Formula, Symmetry, System, Theory, Result
HfSnS₄, -, "film with its surfaces parallel to the (110) planes, ~8 Å thick ({100} of the parent cubic lattice), outermost S replaced by Te", HSE06@PBE, CBM depth below vacuum 4.99 eV
cubic palladium diselenide, -, "neutral antisite Se on the Pd sublattice (SePd), 24-atom supercell", PBE, D(E) averaged from about 0.4 eV below to about 0.4 eV above E_F 0.550 states/eV per atom
NbC, F-43m, "(110) surface, 6.8 Å film", PBE, D(E) averaged from about 0.2 eV below to about 0.2 eV above E_F 0.320 states/eV per atom
KBa₄Sb₃O, "Fmmm, no. 69", "La replacing Ba (LaBa), 1 of 16 replaced", PBE, total spin magnetic moment of the cell 1 μB; maximum atom-resolved spin moment 0.061 μB